When a single W adatom on two layers of pseudomorphic Cu on Rh(111) is calculated with PBEsol (remark: a lower site may have been missed; the adatom is metastable, as it's lower once it enters or rearranges the surface; it's partly embedded in the top layer; functionals disagree on its spin; the added element's arrangement is assumed), the nearest-neighbor Cu distance at the lowest-energy site is 2.33 Å, the adatom z coordinate at its ground-state site, with the clean surface's topmost atom at z = 0 is 0.91 Å, the net Bader charge at the lowest-energy adsorption site is 0.41 e and the absolute value of the Hirshfeld-projected spin moment on the adatom, most stable site is 1.25 μ_B.

When the H interstitial near the SiO<sub>2</sub>/4H-SiC(11-20) interface (depth of 2.2 Å in amorphous SiO<sub>2</sub> from interface 1, 1 O neighbor(s) in charge state +1, 1 O neighbor(s) in charge state -1) is calculated with HSE06 (remark: one site in one model; one charge is only metastable; includes a wider rearrangement of the stack; the defect moves or rebonds away from this site; the H stays a proton, with its electrons on the stack's own atoms; its depth differs with its charge; this method missed its lab check), the (+1/0) charge transition level above the VBM of 4H-SiC is 3.79 eV, the +1/0 ionization level below the CBM of 4H-SiC is -0.65 eV, the (+1/0) charge transition level above the a-SiO<sub>2</sub> VBM is 6.15 eV and the trap level (+1/0) below E<sub>C</sub> of a-SiO<sub>2</sub> is 1.33 eV.

When interstitial H (charge +1; 0.1 Å into the Si from the interface; nearest its centre are H at 0.0 Å, Si at 1.5 Å and O at 2.3 Å) in a stack of Si<sub>4</sub>O<sub>5</sub>N<sub>2</sub> layer on the (001) surface of silicon is calculated with PBEsol on HSE06 geometries (remark: atoms' shifts narrowly missed their lab check; one small model of the interface; includes a wider rearrangement of the stack; atoms move off their sites), the defect-induced initial-state Si 2p CLS of a single atom at 1.5 Å from the centre of the defect is -0.59 eV, the defect-induced initial-state O 1s CLS of a single atom at 2.3 Å from the centre of the defect is 0.53 eV, the defect-induced initial-state N 1s CLS of a single atom at 2.5 Å from the centre of the defect is 0.05 eV, the defect-induced initial-state O 1s CLS of a single atom at 2.6 Å from the centre of the defect is 2.19 eV, the defect-induced initial-state Si 2p CLS of a single atom at 2.7 Å from the centre of the defect is 0.85 eV and the defect-induced initial-state O 1s CLS of a single atom at 2.7 Å from the centre of the defect is 0.64 eV.

When an Al atom (bonded to 8 Ti at 2.65 to 2.81 Å and 1 Y at 3.41 Å; bonded to the added Y; 0.3 Å into the electrode from the electrode's outer plane) at Y on Hf's site (2.9 Å into the monoclinic HfO2(001) from the electrode's outer plane) in a stack of monoclinic HfO2(001) between Ti3AlC(001) electrodes is calculated with LAK ΔSCF on r2SCAN geometries (remark: atoms' shifts narrowly missed their lab check; one small model of the interface; the stack's own moments are left out; the frozen core made Al's shifts 12% off in test molecules), the change in the same atom's Al 2p binding energy on introducing the defect is -0.08 eV.

We ran PBEsol + harmonic transition-state theory on rescaled r2SCAN geometries and vibrations on N interstitial migration in hexagonal titanium (P6<sub>3</sub>/mmc) (easiest diffusion direction, lying in (001)) (remark: the same calculation in r2SCAN missed its lab check on diffusivities) and found that its log10 of the diffusion coefficient in m²/s at 100 °C is -37.4, its log10 of the diffusion coefficient in m²/s at 400 °C is -23.2, its log10 of the diffusion coefficient in m²/s at 800 °C is -16.6, its apparent activation energy of the diffusion coefficient at 400 °C is 2.36 eV and its log10 D<sub>0</sub> (D<sub>0</sub> in m²/s, T = 400 °C) is -5.6.

When an Al atom (bonded to 1 N at 1.81 Å and 3 O at 1.81 to 1.84 Å; bonded to the added N; 3.6 Å into the amorphous Al2O3 from the electrode's outer plane) at N on O's site (2.1 Å into the amorphous Al2O3 from the electrode's outer plane) in a stack of metal-insulator-metal stack (amorphous Al<sub>2</sub>O<sub>3</sub>, TiN(001) electrodes) is calculated with r2SCAN ΔSCF (remark: atoms' shifts narrowly missed their lab check; one small model of the interface; the stack has a lower, rebuilt form; the oxide's binding energies are probably too high), the Al 2p BE (vs. E<sub>F</sub>, calibrated to one measured line) is 75.45 eV.

We ran HSE06 ΔSCF on r2SCAN geometries on an O atom (neighbours Zn at 1.90 Å (which has 4 O), Zn at 1.91 Å (4 O), Zn at 1.96 Å (4 O), In at 2.17 Å (6 O)) in non-crystalline In-Zn oxide of metal composition In:Zn = 1:3 (quenched sample no. 5, free of defects) (remark: not checked against measurements; a learned potential made the glass) and found that its core-electron binding energy shift ΔCEBE of O 1s from the O mean in the defect-free film is 0.52 eV.

When the etch step (*Ge)GeH2Cl → *GeH + GeHCl(g) (GeHCl leaving) on H-Ge(111) surface with each top Ge atom singly terminated (cell area 1.25 nm²) is calculated with rev-vdW-DF2//r2SCAN+rVV10 (remark: r2SCAN+rVV10 missed its lab check on desorption), the reaction energy ΔE with the products at infinite separation is 1.58 eV.

We ran ωB97X-D3(BJ) on the homogeneous gas reaction MoO<sub>2</sub>Cl<sub>2</sub> + HCOOH → MoO(HCOO)(OH)Cl<sub>2</sub> (addition route) and found that its net charge on the Mo atom in reactant 1 by Hirshfeld partitioning is 0.89 e, its r(H-O) for the reacting bond of reactant 2 is 0.97 Å and its Mayer bond order of the second reactant's reacting hydrogen–oxygen bond is 0.95.

We ran r2SCAN+rVV10 on the oxygen vacancy with an added hydrogen atom near the interface of amorphous HfO<sub>2</sub> deposited on monolayer MoS<sub>2</sub> (1.1 Å from interface 1 on the amorphous HfO<sub>2</sub> side) (remark: one site in one model; the defect moves or rebonds away from this site; includes a wider rearrangement of the stack; the passivant doesn't stay bonded at the defect; a broken-symmetry spin state; not checked against measurements) and found that its binding energy of H relative to a free H atom (positive if bound), charge state 0 before and after binding is 2.89 eV.

We ran r2SCAN with half a core hole on an O atom (neighbours Ga at 1.84 Å (which has 4 O), Zn at 1.87 Å (3 O), Zn at 1.91 Å (4 O); 3.33 Å from the defect) at an O vacancy (charge 0; the missing O was bonded to 2 In and 1 Zn; nearest metals In at 1.9 Å, Zn at 2.3 Å, Zn at 2.6 Å, In at 2.7 Å and Zn at 3.2 Å) in amorphous indium gallium zinc oxide with an atomic ratio of In:Ga:Zn = 2:1:2 (remark: such values missed their lab check; a learned potential made the glass; it may ionize in a larger cell) and found that its ΔE<sub>onset</sub> (O K-edge XAS, relative to the same atom without the defect) is -0.10 eV and its centre-of-gravity shift of the O K-edge absorption spectrum with respect to the same atom in the defect-free cell is 0.39 eV.

We ran r2SCAN molecular dynamics on the recoil ejection of NH2 from the surface of surface obtained by adding 5.6 H atoms per nm² to the bare (100) face of TiN (0.71 nm² cell, 0 K, one simulation of a 4.055 eV kick along the outward normal to the whole NH<sub>2</sub> unit, which is anchored by 2 N-Ti bonds and whose N sits 0.71 Å below the top atom) and found that its displacement of the most displaced slab atom as the departing NH<sub>2</sub> clears the surface is 0.41 Å.